Calculations on MnIn₂Se₂S₂ (R3m) with r2SCAN+rVV10 yield a closest Mn–S contact distance of 2.36 Å, a closest In–S contact distance of 2.50 Å, a closest In–Se contact distance of 2.57 Å and a closest Mn–Se contact distance of 2.69 Å.